Computed values

formula; system; method; remark; thermodynamic charge-state transition energy (+4/+2) measured from the valence band top of amorphous In2O3 [eV]
oxygen vacancy with 2 incorporated hydrogen atoms near the interface of amorphous HfO2 on amorphous In2O3; 5.4 Å from interface 1 on the amorphous HfO2 side; HSE06; "one site in one model; one charge is only metastable; the passivant doesn't stay bonded at the defect; a nearby site is lower; a lower state of another sort isn't counted; this method missed its lab check"; 2.56